DFT results

YHfF7 (space group P21) was studied in DFT-r2SCAN, where its average volume per atom equals 15 Å^3/atom.